When Ca₃RuO₅ (No. 4) is calculated with r2SCAN, the density is 4.13 g/cm³, the energy above competing phases is 76 meV/atom and the cohesive energy is 5.48 eV/atom.

We ran r2SCAN+rVV10 on CuAuO(SeO₃) (No. 2) and found that its density is 6.85 g/cm³, its energy above competing phases is 64 meV/atom and its cohesive energy is 3.72 eV/atom.

When In₂SiO₃ (No. 1) is calculated with r2SCAN, the density is 5.17 g/cm³, the energy above competing phases is 46 meV/atom, the cohesive energy is 4.99 eV/atom and the states at Fermi level is 0.09 per eV per atom.

When AuSn₂SiAs₃ (No. 7) is calculated with r2SCAN+rVV10, the density is 6.95 g/cm³, the energy above competing phases is 70 meV/atom, the cohesive energy is 3.59 eV/atom and the states at Fermi level is 0.20 per eV per atom.